crystal & space group & system & method & result \\
\hline
orthorhombic La₆Cu₅Au & Immm, #71 & 197Au Mössbauer parameters & r2SCAN & Au Mössbauer ΔEQ 0.18 mm/s; EFG Vzz (Au) 1.64 ×10²¹ V/m²; ηQ(Au) 0.24 \\
orthorhombic NiIr₂Se₅ & Cmcm, #63 & 193Ir Mössbauer parameters & r2SCAN+rVV10 & Ir Mössbauer ΔEQ 1.62 mm/s; EFG Vzz (Ir) 10.5 ×10²¹ V/m²; ηQ(Ir) 0.01 \\
rhombohedral CuAuSbTe & R-3m, #166 & 197Au Mössbauer parameters & r2SCAN & Au Mössbauer ΔEQ -0.02 mm/s \\
Mg8Au2In & Imm2 & 197Au Mössbauer spectrum & r2SCAN & Au Mössbauer ΔEQ 0.79 mm/s; EFG Vzz (Au) 7.37 ×10²¹ V/m²; ηQ(Au) 0.30 \\
tetragonal Zr₂IrAu & P4/mmm, #123 & 197Au Mössbauer parameters & r2SCAN & Au Mössbauer ΔEQ -0.74 mm/s; EFG Vzz (Au) -6.95 ×10²¹ V/m²; ηQ(Au) 0.00 \\
monoclinic AuSbP₂F₁₂ & P2₁/c, #14 & 197Au Mössbauer parameters & r2SCAN+rVV10 & Au Mössbauer ΔEQ -7.88 mm/s; EFG Vzz (Au) -74.2 ×10²¹ V/m²; ηQ(Au) 0.08 \\
tetragonal Sc₃Au₂Zn & P4/mmm, #123 & 197Au Mössbauer parameters & r2SCAN & Au Mössbauer ΔEQ -0.48 mm/s; EFG Vzz (Au) -4.56 ×10²¹ V/m²; ηQ(Au) 0.00 \\
tetragonal Au₂Ga₃Al & P-4m2, #115 & 197Au Mössbauer parameters & r2SCAN & Au Mössbauer ΔEQ -0.16 mm/s; EFG Vzz (Au) -1.48 ×10²¹ V/m²; ηQ(Au) 0.30 \\
monoclinic C₁₉H₁₆AuClN₂ & Cc, #9 & 197Au Mössbauer parameters & r2SCAN+rVV10 & Au Mössbauer ΔEQ -6.70 mm/s; EFG Vzz (Au) -63.1 ×10²¹ V/m²; ηQ(Au) 0.08 \\
monoclinic AuTe₂Br & Cm, #8 & 197Au Mössbauer parameters & r2SCAN+rVV10 & Au Mössbauer ΔEQ 2.89 mm/s; EFG Vzz (Au) 27.0 ×10²¹ V/m²; ηQ(Au) 0.24 \\
tetragonal Y₃Ir₂Ga & P4/mmm, #123 & 193Ir Mössbauer parameters & r2SCAN & Ir Mössbauer ΔEQ -0.77 mm/s; EFG Vzz (Ir) -4.98 ×10²¹ V/m²; ηQ(Ir) 0.00 \\
Y2IrAuAl4 & Amm2 & 193Ir Mössbauer spectrum & r2SCAN & Ir Mössbauer ΔEQ 1.54 mm/s; EFG Vzz (Ir) 9.98 ×10²¹ V/m²; ηQ(Ir) 0.02 \\
hexagonal LuIr₃B₂ & P6/mmm, #191 & 193Ir Mössbauer parameters & r2SCAN & Ir Mössbauer ΔEQ 2.80 mm/s; EFG Vzz (Ir) 17.4 ×10²¹ V/m²; ηQ(Ir) 0.50 \\
orthorhombic Sr₂PtAu & Amm2, #38 & 197Au Mössbauer parameters & r2SCAN & Au Mössbauer ΔEQ 1.98 mm/s; EFG Vzz (Au) 17.6 ×10²¹ V/m²; ηQ(Au) 0.59 \\
tetragonal RuIrGa₂ & P4/mmm, #123 & 193Ir Mössbauer parameters & r2SCAN & Ir Mössbauer ΔEQ 1.55 mm/s; EFG Vzz (Ir) 10.1 ×10²¹ V/m²; ηQ(Ir) 0.00 \\
hexagonal Y₂AgAuS₄ & P-6m2, #187 & 197Au Mössbauer parameters & r2SCAN+rVV10 & Au Mössbauer ΔEQ -5.12 mm/s; EFG Vzz (Au) -48.3 ×10²¹ V/m²; ηQ(Au) 0.00 \\
triclinic C₅H₆AuCl₂N₁₁ & P-1, #2 & 197Au Mössbauer parameters & r2SCAN+rVV10 & Au Mössbauer ΔEQ 3.08 mm/s; EFG Vzz (Au) 25.2 ×10²¹ V/m²; ηQ(Au) 0.99 \\
orthorhombic TaNi₂Ir & Amm2, #38 & 193Ir Mössbauer parameters & r2SCAN & Ir Mössbauer ΔEQ 2.68 mm/s; EFG Vzz (Ir) 17.3 ×10²¹ V/m²; ηQ(Ir) 0.09 \\
Sc5Ru4Ir & P4/mmm & 193Ir Mössbauer spectrum & r2SCAN & Ir Mössbauer ΔEQ -0.30 mm/s; EFG Vzz (Ir) -1.96 ×10²¹ V/m²; ηQ(Ir) 0.00 \\
tetragonal Zr₄AuZn & P4/mmm, #123 & 197Au Mössbauer parameters & r2SCAN & Au Mössbauer ΔEQ -2.25 mm/s; EFG Vzz (Au) -21.2 ×10²¹ V/m²; ηQ(Au) 0.00 \\
tetragonal NbAuZn & I4mm, #107 & 197Au Mössbauer parameters & r2SCAN & Au Mössbauer ΔEQ -0.82 mm/s; EFG Vzz (Au) -7.75 ×10²¹ V/m²; ηQ(Au) 0.00 \\
Ti6Ru5Ir & Immm & 193Ir Mössbauer spectrum & r2SCAN & Ir Mössbauer ΔEQ 0.60 mm/s; EFG Vzz (Ir) 3.85 ×10²¹ V/m²; ηQ(Ir) 0.14 \\
tetragonal ZrNiIrZn & I-4m2, #119 & 193Ir Mössbauer parameters & r2SCAN & Ir Mössbauer ΔEQ 0.36 mm/s; EFG Vzz (Ir) 2.33 ×10²¹ V/m²; ηQ(Ir) 0.00 \\
W3NiIr4 & I4/mmm & 193Ir Mössbauer spectrum & r2SCAN & Ir Mössbauer ΔEQ -0.07 mm/s; EFG Vzz (Ir) -0.46 ×10²¹ V/m²; ηQ(Ir) 0.41 \\